formula & space group & method & result \\
\hline
Y$_4$Zr$_3$O$_{12}$ & P1, triclinic & r2SCAN shifted to the HSE06 gap & refractive index at 589 nm (at 57° from c) 2.00; refractive index at 589 nm (at 24° from a) 2.04; refractive index at 589 nm (at 34° from b) 2.04 \\
PdTeCl2 & P-1 & r2SCAN+rVV10 shifted to the HSE06 gap & refractive index at 589 nm (at 16° from c) 3.66; refractive index at 589 nm (at 33° from b) 3.94; refractive index at 589 nm (at 23° from a) 4.37 \\